TiVFeRu (P4mm) / DFT-r2SCAN / reflectivity at 450 nm 57 % / reflectivity at 550 nm 56 % / reflectivity at 633 nm 56 % / reflectivity at 650 nm 56 %
SrNi5Sn2 (Immm) / DFT-r2SCAN / reflectivity at 450 nm 47 % / reflectivity at 550 nm 53 % / reflectivity at 633 nm 59 % / reflectivity at 650 nm 61 %
tetragonal Ir2Sr3O7 (I4/mmm) / DFT-r2SCAN / reflectivity at 450 nm 17 % / reflectivity at 550 nm 15 % / reflectivity at 633 nm 11 % / reflectivity at 650 nm 10 %
Y6SiS5 (C2/m) / DFT-r2SCAN / reflectivity at 450 nm 21 % / reflectivity at 550 nm 19 % / reflectivity at 633 nm 22 % / reflectivity at 650 nm 34 %
orthorhombic AuAgBa2 (Amm2) / DFT-r2SCAN / reflectivity at 450 nm 47 % / reflectivity at 550 nm 42 % / reflectivity at 633 nm 50 % / reflectivity at 650 nm 52 %
rhombohedral Ag4Mg2LaCa (R-3m) / DFT-r2SCAN / reflectivity at 450 nm 56 % / reflectivity at 550 nm 72 % / reflectivity at 633 nm 73 % / reflectivity at 650 nm 73 %
Bi3Te2Se2 (C2/m) / r2SCAN+rVV10 / reflectivity at 450 nm 63 % / reflectivity at 550 nm 58 % / reflectivity at 633 nm 51 % / reflectivity at 650 nm 50 %
orthorhombic Al6Ga2Pt (Immm) / DFT-r2SCAN / reflectivity at 450 nm 70 % / reflectivity at 550 nm 58 % / reflectivity at 633 nm 51 % / reflectivity at 650 nm 50 %
tetragonal Al3Pd12Zr (P4/mmm) / DFT-r2SCAN / reflectivity at 450 nm 60 % / reflectivity at 550 nm 65 % / reflectivity at 633 nm 62 % / reflectivity at 650 nm 61 %
rhombohedral Sn2Au4MgLa (R-3m) / DFT-r2SCAN / reflectivity at 450 nm 56 % / reflectivity at 550 nm 60 % / reflectivity at 633 nm 63 % / reflectivity at 650 nm 63 %
tetragonal CuRh2Y3 (P4/mmm) / DFT-r2SCAN / reflectivity at 450 nm 37 % / reflectivity at 550 nm 46 % / reflectivity at 633 nm 53 % / reflectivity at 650 nm 55 %
Ru5Al6 (Immm) / DFT-r2SCAN / reflectivity at 450 nm 42 % / reflectivity at 550 nm 54 % / reflectivity at 633 nm 56 % / reflectivity at 650 nm 56 %